Calculated properties

compound  space group  case  method  remark  result
SnHgSe2  R3m  -  DFT-LDA  -  lowest zone-center optical phonon frequency (negative if imaginary) 26.65 cm-1
Nb2O2F3  C2/c  -  HSE06 hybrid DFT  -  DOS within ~0.4 eV of EF 0.349 states/eV per atom
V7Ru  I4/mmm  (100) surface, 4.2 Å film  r2SCAN meta-GGA  -  average nearest-neighbor distance ⟨dNN⟩ 2.405 Å; z_max − z_min of the slab's atomic positions 2.143 Å; minimum nearest-neighbour distance 2.394 Å
Ba4Ag3Cu  Pmm2  neutral vacant Ba site (Vac_Ba) (next to 7 Ag), 32-atom cell  DFT-LDA  -  DOS within ~0.4 eV of EF 0.677 states/eV per atom
RbLiZnTeS  C2221  -  HSE06 hybrid DFT  -  mean S–neighbor distance (4 nearest neighbors) 2.401 Å
PbTe2  Pnnm  -  HSE06 hybrid DFT  doubtful: it includes the strain energy of another functional's geometry  ΔHf -0.24 eV/atom
PbSnSSe  Cm  (010) facet, 8.5 Å film  r2SCAN meta-GGA  -  E_surf 0.31 J/m²
Ti5WZn2  I4/mmm  -  HSE06 hybrid DFT  -  calculated band-gap energy 0.00 eV